First-principles data

With ωB97M-V//ωB97X-D3(BJ), we obtain for gaseous CoHCl a ground-state spin multiplicity of 4.
Calculations on gaseous V(NH2)2 (name: diamidovanadium) with ωB97M-V//ωB97X-D3(BJ) yield a spin multiplicity of the ground state of 4.
With ωB97M-V//ωB97X-D3(BJ), we obtain for gaseous Hf(SH)⁺ (cation of: (sulfanyl)hafnium) (remark: spin-contaminated) a spin multiplicity of the ground state of 1.
With ωB97M-V//ωB97X-D3(BJ), we obtain for gaseous Rh(O2CH)2⁺ (cation of: bis(formato)rhodium) (remark: a ground state's spin is unsure) a spin multiplicity of the ground state of 1.
Calculations on gaseous AuCl with ωB97M-V//PBE0-D3(BJ) yield a ground-state spin multiplicity of 1.
With ωB97M-V//ωB97X-D3(BJ), we obtain for gaseous Pt(acac)2⁻ (anion of: bis(acetylacetonato)platinum) a spin multiplicity of the ground state of 2.
Calculations on gaseous Sn(O)Me⁺ (rearranged, cation of: methyloxotin) with ωB97M-V//ωB97X-D3(BJ) yield a spin multiplicity of the ground state of 1.
With ωB97M-V//PBE0-D3(BJ), we obtain for gaseous [AgMe]2 a ground-state spin multiplicity of 1.
Calculations on gaseous IrCl(OH)⁺ (cation of: chloro(hydroxo)iridium) with ωB97M-V//ωB97X-D3(BJ) (remark: a ground state's spin is unsure; spin-contaminated) yield a spin multiplicity of the ground state of 1.
Calculations on gaseous WCl5(PMe3)⁺ (cation of: pentachloro(trimethylphosphine)tungsten) with ωB97M-V//ωB97X-D3(BJ) yield a spin multiplicity of the ground state of 1.
Calculations on gaseous NiO2 (name: nickel dioxide) with ωB97M-V//ωB97X-D3(BJ) (remark: a ground state's spin is unsure) yield a spin multiplicity of the ground state of 5.
With ωB97M-V//ωB97X-D3(BJ), we obtain for gaseous Zr(OEt)2⁻ (anion of: diethoxozirconium) a spin multiplicity of the ground state of 2.